Calculated properties

[PBEsol] NO3Y4 (space group Pm-3m, no. 221): formation energy per atom = -2.7 eV per atom
[MACE-MPA-0 (machine-learned potential)] AgAuSn8 (space group C222): cell volume per atom = 26 Å³ per atom
[PBEsol] B2 NiMn (space group Pm-3m): magnetic moment = 2.2 μB per atom
[r²SCAN+D3(BJ)] NO5V (space group P4/nmm, no. 129): directionally averaged hole effective mass (harmonic mean) = 2.061 m_e
[PET-OMAD-S (machine-learned potential)] GeO8PbSi2 (space group Immm, no. 71): B_0 = 225 GPa
[WC] Na2Ag2Cl3Br (space group P4/mmm): average electron effective mass = 0.28 m_e
[optB88-vdW] TaTi2Mo3Al2 (space group C2): calculated band gap = 0.0 eV
[PBEsol] InMo2O8Rb (space group P-3m1, no. 164): min. optical phonon freq. at Γ (imag. as negative) = 18.50 cm⁻¹